Within HSE06+D3(BJ), Sb2Se5 (C2/m) is found to have a calculated band gap of 1.37 eV.